DFT results

1. TmNiSn in Pnma: DFT (r2SCAN) modulus of rigidity 47.4 GPa, E-modulus 123 GPa, Poisson's ratio σ 0.30, mass density 9.85 g cm⁻³, K 102 GPa, elastic anisotropy (universal index) 0.45
2. Ba3Sr5 in Cmmm: DFT (r2SCAN) modulus of rigidity 4.8 GPa, E-modulus 12.4 GPa, Poisson's ratio σ 0.30, mass density 2.91 g cm⁻³, K 10.5 GPa, elastic anisotropy (universal index) 7.4
3. Mg8In2Ga in C2/m: DFT (r2SCAN) modulus of rigidity 20.4 GPa, E-modulus 53.1 GPa, Poisson's ratio σ 0.30, mass density 3.43 g cm⁻³, K 44.7 GPa, elastic anisotropy (universal index) 0.12
4. GePO3F in P2_1/c: r2SCAN+rVV10 modulus of rigidity 20.6 GPa, E-modulus 47.5 GPa, Poisson's ratio σ 0.16, mass density 3.35 g cm⁻³, K 16.9 GPa, elastic anisotropy (universal index) 1.9
5. Dy2Mn3Cu9P7 in P-6: DFT (r2SCAN) modulus of rigidity 58.8 GPa, E-modulus 152 GPa, Poisson's ratio σ 0.29, mass density 7.17 g cm⁻³, K 120 GPa, elastic anisotropy (universal index) 0.07
6. VGa3 in I4/mmm: DFT (r2SCAN) modulus of rigidity 91.8 GPa, E-modulus 223 GPa, Poisson's ratio σ 0.22, mass density 7.51 g cm⁻³, K 130 GPa, elastic anisotropy (universal index) 0.15
7. BaSr2MnO5 in I4/mcm: r2SCAN+U modulus of rigidity 52.4 GPa, E-modulus 132 GPa, Poisson's ratio σ 0.26, mass density 5.36 g cm⁻³, K 89.3 GPa, elastic anisotropy (universal index) 0.06
8. Sc8PtGa2 in C2/m: DFT (r2SCAN) modulus of rigidity 33.8 GPa, E-modulus 87.8 GPa, Poisson's ratio σ 0.30, mass density 4.86 g cm⁻³, K 71.6 GPa, elastic anisotropy (universal index) 1.1
9. SbF5 in C2/c: r2SCAN+rVV10 modulus of rigidity 11.8 GPa, E-modulus 29.9 GPa, Poisson's ratio σ 0.27, mass density 4.35 g cm⁻³, K 19.0 GPa, elastic anisotropy (universal index) 5.0
10. Au2P7 in C2/m: DFT (r2SCAN) modulus of rigidity 42.9 GPa, E-modulus 107 GPa, Poisson's ratio σ 0.25, mass density 5.74 g cm⁻³, K 68.1 GPa, elastic anisotropy (universal index) 0.73
11. V7Fe6 in R-3m: DFT (r2SCAN) modulus of rigidity 96.2 GPa, E-modulus 245 GPa, Poisson's ratio σ 0.28, mass density 7.17 g cm⁻³, K 181 GPa, elastic anisotropy (universal index) 0.29
12. HfZr2Ni3Al3 in Amm2: DFT (r2SCAN) modulus of rigidity 73.7 GPa, E-modulus 190 GPa, Poisson's ratio σ 0.29, mass density 7.26 g cm⁻³, K 151 GPa, elastic anisotropy (universal index) 1.5